| formula | case | method | remark | result |
|---|---|---|---|---|
| Mn cluster with 2 atoms on θ-TaN(0001), the next N sites being fully occupied by NH | lowest-energy 3D or upright configuration | GGA-PBEsol | an idealized termination | d_min(Mn-Mn) in the cluster 2.13 angstrom; nearest-neighbor distance to a surface N atom 1.95 angstrom; cluster net charge from Bader analysis 0.69 e; net Hirshfeld spin moment of the cluster 1.2 μB; E_adh (vs. isolated cluster at its as-adsorbed geometry, positive if bound) 4.31 eV |
| F in-diffusion saddle point for the Sc termination of ScSi(010) | axes c < a < b, 1.7 F atoms/nm², between its most stable site on the surface and that up to 2.15 Å deep | rev-vdW-DF2 | the saddle leads to a state with a displaced host atom | vibrational wavenumber of F in the frozen host (lower of two modes normal to the path) 261 cm-1; higher of the two F vibrational frequencies perpendicular to the path (host atoms fixed) 440 cm-1 |